compound & space group & system & method & remark & surface energy [J/m²] \\
\hline
Pd$_3$Bi(100) surface & Pmma, No. 51 & 11.7 Å slab & HSE12 & doubtful: it includes the strain energy of another functional's geometry & 0.95 \\
NiCuAl2 & R3m & (11-20) surface, 8.2 Å film & r²SCAN+rVV10 & - & 1.58 \\
InB4Sb5 & Imm2 & (100) surface, 7.5 Å film & SevenNet-l3i5 (machine-learned potential) & - & 0.65 \\
Ag$_3$Sn(0001) surface & P6$_3$/mmc, No. 194 & 9.5 Å slab & r²SCAN+rVV10 & doubtful: it includes the strain energy of another functional's geometry & 0.92 \\
Fe$_2$Pd$_8$Al(001) surface & C2/m, No. 12 & 11.6 Å slab & PBEsol & - & 2.07 \\
Ga$_3$AlPAs$_3$(11-20) surface & P3m1, No. 156 & 7.9 Å slab & r2SCAN & - & 0.68 \\
VWAsP(100) surface & Pmn2$_1$, No. 31 & 9.8 Å slab & PBEsol & - & 2.17 \\
Hf$_4$VC$_5$(001) surface & I4/mmm, No. 139 & 11.2 Å slab & rev-vdW-DF2 & doubtful: it includes the strain energy of another functional's geometry & 2.18 \\
YZn$_4$Ga$_2$(110) surface & Cmmm, No. 65 & 3.9 Å slab & r2SCAN & - & 1.21 \\
Zr$_2$Nb$_2$C$_3$(11-20) surface & R-3m, No. 166 & 8.0 Å slab & PBEsol & - & 2.97 \\
LiBaBi & P63/mmc & (11-20) surface, 9.9 Å film & SevenNet-0 (machine-learned potential) & - & 0.48 \\
In$_2$Ga$_2$P$_3$As(11-20) surface & P3m1, No. 156 & 8.0 Å slab & PET-OMAD-S (machine-learned potential) & - & 0.56 \\
TiPt2CuAl2 & P2/m & (110) surface, 3.8 Å film & HSE06 & doubtful: it includes the strain energy of another functional's geometry & 1.20 \\
Sr$_2$Sn(001) surface & Pnma, No. 62 & 10.0 Å slab & r2SCAN & - & 0.56 \\
VAlF$_5$(001) surface & Immm, No. 71 & 11.3 Å slab & CHGNet 0.3.0 (machine-learned potential) & - & 0.77 \\
SrCrMn2F8 & Cmmm & (100) surface, 10.5 Å film & r²SCAN+rVV10 & not the ground state & 0.54 \\